Q: What does harmonic transition-state theory on RPBE//rev-vdW-DF2 give for the reaction AlH(N(CH3)3)* → AlH* + N(CH3)3* on Ru(0001)?
A: The log10(kf/s⁻¹) at 200 °C is 0.3, the log10(kf/s⁻¹) at 300 °C is 2.6, the log10(kf/s⁻¹) at 400 °C is 4.2 and the log10 of the reverse reaction rate per site in s⁻¹ at unit coverages and 300 °C is 11.8.

Q: What does harmonic transition-state theory on r²SCAN+rVV10//rev-vdW-DF2 give for the reaction Ni(cyclo[CCHCHCHCH])* → Ni* + cyclo[CCHCHCHCH]* on Ni-terminated δ-Ni2Si(100) (axes b < a < c) (remark: the same calculation in rev-vdW-DF2 missed its lab check on barriers; the saddle has no imaginary mode on a rigid slab)?
A: The log10(kf/s⁻¹) at 200 °C is 4.0, the log10(kf/s⁻¹) at 300 °C is 5.4, the log10(kf/s⁻¹) at 400 °C is 6.5 and the log10 of the reverse reaction rate per site in s⁻¹ at unit coverages and 300 °C is 9.7.

Task: estimate the harmonic transition-state theory on r²SCAN+rVV10//rev-vdW-DF2 result for the reaction Ir(EtCp)* + H* → Ir* + EtCpH* on Ir(111) (EtCpH: 1-ethylcyclopentadiene) (remark: the same calculation in rev-vdW-DF2 missed its lab check on barriers; the path may rise further; only an estimate, as no saddle converged).
Answer: log10 of the site-normalized forward rate constant in s⁻¹ at unit coverages, 200 °C -10.6, log10 of the site-normalized forward rate constant in s⁻¹ at unit coverages, 300 °C -7.0, log10 of the site-normalized forward rate constant in s⁻¹ at unit coverages, 400 °C -4.5 and log10 of the reverse reaction rate per site in s⁻¹ at unit coverages and 300 °C 5.7

Task: estimate the harmonic transition-state theory on r²SCAN+rVV10//rev-vdW-DF2 result for the formation of Mo(C₆H₆)* and C₆H₆* from Mo(C₆H₆)₂* on the (110) facet of Mo already carrying 1.1 C₆H₆* per nm² (surface cell area 1.75 nm²) (remark: the same calculation in rev-vdW-DF2 missed its lab check on clean surfaces' barriers; the barrier may be too high, as the path starts above the reactants' lowest state; a lower path, on which other bonds change too, may exist; the path may rise further; only an estimate, as no saddle converged; may be too fast, as any rise to the separated fragments isn't counted).
Answer: log10(kf/s⁻¹) at 200 °C -3.5, log10(kf/s⁻¹) at 300 °C -0.8 and log10(kf/s⁻¹) at 400 °C 1.1